Formula	Space group	Functional	Energy relative to the composition-weighted average of SrSnF6 and SrGeF6 in their P312 forms [meV/atom]
Sr3Sn2GeF18	R32	DFT-r2SCAN	1.131